First-principles data

Crystal; Symmetry; System; Theory; Remark; Result
trigonal Cd6S4SeTe; No. 156; neutral vacancy on the Cd sublattice (site 1 of 6), 36-atom host supercell; DFT (r2SCAN); -; "mean outward displacement of first-shell atoms from the defect site -0.042 Å; greatest distance moved by any host atom 0.292 Å"
rhombohedral ordered Cd0.375Zn0.625Te; No. 160; neutral Cd antisite on the Zn site (site 5 of 5), 48-atom host supercell; hybrid DFT (HSE06); -; "mean outward displacement of first-shell atoms from the defect site 0.131 Å; greatest distance moved by any host atom 0.140 Å"
hexagonal ordered GaTe0.5Se0.5; No. 187; neutral vacancy on the Te sublattice, 32-atom host supercell; rev-vdW-DF2; -; "mean outward displacement of first-shell atoms from the defect site -0.272 Å; greatest distance moved by any host atom 0.287 Å"
hexagonal Ta4AuC2P; No. 187; neutral vacancy on the Au sublattice, 32-atom host supercell; DFT (r2SCAN); doubtful: the result may have an error that comes from the set-up or the analysis; mean outward displacement of first-shell atoms from the defect site -0.013 Å
monoclinic Hf4Ta2Al3C3; No. 15; neutral vacancy on the Al sublattice (site 1 of 2), 24-atom host supercell; DFT (r2SCAN); -; "mean outward displacement of first-shell atoms from the defect site -0.065 Å; greatest distance moved by any host atom 0.209 Å"
rhombohedral InGa4AlN6; No. 146; neutral Al antisite on the Ga site (site 2 of 2), 24-atom host supercell; hybrid DFT (HSE06); -; "mean outward displacement of first-shell atoms from the defect site -0.048 Å; greatest distance moved by any host atom 0.061 Å"
monoclinic Pd2In; No. 12; neutral vacancy on the Pd sublattice (next to 6 In and 6 Pd), 36-atom host supercell; DFT (r2SCAN); -; "mean outward displacement of first-shell atoms from the defect site -0.026 Å; greatest distance moved by any host atom 0.048 Å"
tetragonal SrBe2P2; No. 139; neutral P antisite on the Be site, 25-atom host supercell; DFT (r2SCAN); -; "mean outward displacement of first-shell atoms from the defect site 0.076 Å; greatest distance moved by any host atom 0.117 Å"
orthorhombic Ba2SiS4 (barium thiosilicate); No. 40; neutral S antisite on the Si site, 28-atom host supercell; hybrid DFT (HSE06); -; "mean outward displacement of first-shell atoms from the defect site 0.116 Å; greatest distance moved by any host atom 0.546 Å"
Rb4KH5; R-3m; neutral H vacancy (site 2 of 3), 40-atom cell; DFT (r2SCAN); -; "mean outward displacement of first-shell atoms from the defect site 0.098 Å; greatest distance moved by any host atom 0.101 Å"
BaSe3; Pc; neutral Se vacancy (site 2 of 3), 32-atom cell; DFT (PBEsol); -; "mean outward displacement of first-shell atoms from the defect site -0.064 Å; greatest distance moved by any host atom 0.727 Å"
Cd5STe4; Cm; neutral Te-on-Cd antisite (site 3 of 5), 30-atom cell; DFT (r2SCAN); -; "mean outward displacement of first-shell atoms from the defect site 0.174 Å; greatest distance moved by any host atom 0.350 Å"